{"formula": "orthorhombic Pt3CdO6", "sg": "Cmmm", "xc": "DFT (r2SCAN)", "minimum optical phonon frequency ω_min at the Γ point (imaginary modes negative) [cm^-1]": 104.2, "isotropic average of the lattice thermal conductivity tensor at room temperature [W m⁻¹ K⁻¹]": 42.95, "average lattice thermal conductivity of the isotopically pure crystal at room temperature [W m⁻¹ K⁻¹]": 44.19}
{"formula": "orthorhombic SnSiO4", "sg": "Pmn21", "xc": "DFT-PBEsol", "minimum optical phonon frequency ω_min at the Γ point (imaginary modes negative) [cm^-1]": 124.3, "isotropic average of the lattice thermal conductivity tensor at room temperature [W m⁻¹ K⁻¹]": 15.02, "average lattice thermal conductivity of the isotopically pure crystal at room temperature [W m⁻¹ K⁻¹]": 15.36}